Simulation summary

crystal	space group	method	remark	ΔEf [eV atom⁻¹]
Al5CuSe8	F-43m	PBEsol	-	-0.77
CsGeF3	R3c	r2SCAN	-	-2.64
Sr2ScNbO6	C2/m	MACE-MPA-0 (machine-learned potential)	-	-3.25
Al2B2PAs3	Cm	PBEsol	-	-0.07
Cd5V4O12	C2/c	HSE06	doubtful: it includes the strain energy of another functional's geometry	-1.90
Br3F	Cmc2_1	LDA	doubtful: it includes the strain energy of another functional's geometry	-0.60
AlSc3O	Pm-3m	MACE-MPA-0 (machine-learned potential)	-	-1.52
CoNi4Au3	Cmmm	LDA	-	0.13
AlAg2AuSc4	R-3m	r2SCAN+SOC	-	-0.52
Rb3VSeTe3	R3m	HSE06	-	-0.92
AlCo3Rh3Ta	Amm2	AM05	doubtful: it includes the strain energy of another functional's geometry	-0.30
Au2PtIn3	P4/mmm	r2SCAN	-	-0.22
HfTi2SrO6	P4/mmm	r2SCAN	-	-3.00
C12H8AgN5O3	C2	r2SCAN+D3(BJ)	-	-0.01
AlGaAu2Y	P4/nmm	LDA	doubtful: it includes the strain energy of another functional's geometry	-0.74
HfSe	P6_3/mmc	SOGGA	-	-1.23
ordered Pb2CdSe2.5Te0.5	P-3m1	HSE06	-	-0.57
AlNi2Sr2	Immm	LDA	doubtful: it includes the strain energy of another functional's geometry	-0.16
Sn6Cu3Ag2Co	P3m1	HSE06	doubtful: it includes the strain energy of another functional's geometry	0.07
Zr7C3N4	R-3m	PBEsol	-	-1.55
ordered Sc2S0.5Se2.5	C2/m	LDA	doubtful: it includes the strain energy of another functional's geometry	-1.71
NiZnC6N6	Fm-3m	PBEsol	-	0.46
Ag3K2CsC6	C2/m	r2SCAN	-	0.27
Re3Co	P63/mmc	PET-OMat-S (machine-learned potential)	-	-0.07